DFT results

Ag(111) bonded to Ga2O3(100) (β-gallia type) | r2SCAN+rVV10 | equilibrium interfacial distance d_0: 2.61 Å
HoRh(110)/Y2Si2O7(110) junction | r2SCAN+rVV10 | closest atomic contact across the interface: 2.24 Å | dipole potential step across the interface: 0.785 eV
MoO3(100) on a Be2C(111) substrate | r2SCAN+rVV10 with HSE06 band edges | valence-band offset (film minus the substrate): -3.20 eV | conduction-band offset (film minus the substrate): -1.90 eV
P-3m1 PtTe2(0001) on I4/mcm Ta5Ge3(110) | r2SCAN+rVV10 | work of separation W_sep: 1.92 J/m2 | closest atomic contact across the interface: 2.71 Å | junction contact potential: 0.348 eV
interface of CdS with ZnMgSe (Zn content 12.5%) grown on InP(001) | HSE06 with spin–orbit coupling | conduction-band offset (second layer minus the first layer): 1.08 eV | valence-band offset (first layer minus the second layer): 0.126 eV | calculated energy gap of the first layer: 2.09 eV | calculated energy gap of the second layer: 3.30 eV
P-3m1 ZrTe2(0001) on P6222 TaGe2(10-10) | r2SCAN+rVV10 | work of separation W_sep: 1.06 J/m2 | closest atomic contact across the interface: 2.75 Å | junction contact potential: 0.957 eV
BiF3(100) on an InP(111)B substrate | r2SCAN+rVV10 with HSE06 band edges | valence-band offset (film minus the substrate): -3.85 eV
R-3m Sr2NBr(0001) on I-42d CuGaSe2(101) | r2SCAN+rVV10 | work of separation W_sep: 0.430 J/m2 | closest atomic contact across the interface: 2.51 Å | dipole potential step across the interface: -0.397 eV
Mo3B2(201)/TiN(100) junction | r2SCAN+rVV10 | work of separation W_sep: 2.32 J/m2 | closest atomic contact across the interface: 1.54 Å | junction contact potential: 1.94 eV
tetragonal Si2W (I4/mmm, no. 139) | r2SCAN meta-GGA | B_0: 235 GPa; vs lab value: bulk modulus 222 GPa
Fm-3m TaC(100) on P4/mbm RbAlF4(001) | r2SCAN+rVV10 | closest atomic contact across the interface: 3.34 Å | dipole potential step across the interface: 0.443 eV
I4/mmm Sr2ZnN2(001) on Pnma Sb2Se3(100) | r2SCAN+rVV10 | work of separation W_sep: 0.540 J/m2 | closest atomic contact across the interface: 3.21 Å | dipole potential step across the interface: -2.19 eV
C14 Ni3SiTi2 | r2SCAN meta-GGA | magnetic moment: 0.27 μB per atom
HfS3(001) on a MgWO4(110) substrate | r2SCAN+rVV10 with HSE06 band edges | valence-band offset (film minus the substrate): 1.24 eV | conduction-band offset (film minus the substrate): -1.64 eV
Cmcm VB(111) on Fm-3m Cu(111), fit 4 | r2SCAN+rVV10 | work of separation W_sep: 3.43 J/m2 | closest atomic contact across the interface: 2.03 Å | junction contact potential: -0.312 eV
hexagonal MoS2(0001)/InP(111)A junction, coincidence cell 2 | r2SCAN+rVV10 | work of separation W_sep: 0.374 J/m2 | closest atomic contact across the interface: 3.15 Å | dipole potential step across the interface: 0.0290 eV
Pnma NiSi(001) on C2/c Y2MoO6(110) | r2SCAN+rVV10 with HSE06 band edges (remark: this method failed a lab check: a barrier's change between two metals on one substrate) | n-type Schottky barrier height: 0.314 eV | p-type Schottky barrier height: 3.02 eV
Ag(111)/SrWO4(101) interface, coincidence cell 3 | r2SCAN+rVV10 with HSE06 band edges (remark: this method failed a lab check: a barrier's change between two metals on one substrate) | n-type Schottky barrier height: 2.49 eV | p-type Schottky barrier height: 3.46 eV
hexagonal C(0001)/CsICl2(01-12) interface, coincidence cell 3 | r2SCAN+rVV10 with HSE06 band edges (remark: this method failed a lab check: a barrier's change between two metals on one substrate) | n-type Schottky barrier height: 0.579 eV | p-type Schottky barrier height: 2.63 eV
NdHg(100)/Ca2Al2O5(110) interface | r2SCAN+rVV10 with HSE06 band edges (remark: this method failed a lab check: a barrier's change between two metals on one substrate; 4f levels left out) | n-type Schottky barrier height: 1.08 eV | p-type Schottky barrier height: 4.20 eV
VIr3(100)/Cu3VS4(100) junction, coincidence cell 2 | r2SCAN+rVV10 | closest atomic contact across the interface: 2.30 Å | dipole potential step across the interface: 0.168 eV
TiAl(101) on YAlO3(100) (orthorhombic perovskite structure) | r2SCAN+rVV10 (remark: this method failed a lab check: a work of adhesion's change between two substrates) | work of separation W_sep: 1.95 J/m2 | work of adhesion (capped at twice the metal surface energy): 1.95 J/m2 | wetting angle: 92.8 °
HfN(100)/HfSiO4(101) junction, coincidence cell 2 | r2SCAN+rVV10 | closest atomic contact across the interface: 2.16 Å | dipole potential step across the interface: -0.106 eV
monoclinic Al2O3(100) on a PbZrO3(001) substrate | r2SCAN+rVV10 with HSE06 band edges | valence-band offset (film minus the substrate): -0.815 eV | conduction-band offset (film minus the substrate): 2.29 eV